Rb2LiZnF6 (space group R-3m) by DFT (r2SCAN) -> Zn 3d PDOS at E_F (states/eV/Zn atom) 1.80, F 2p PDOS at E_F (states/eV/F atom) 0.92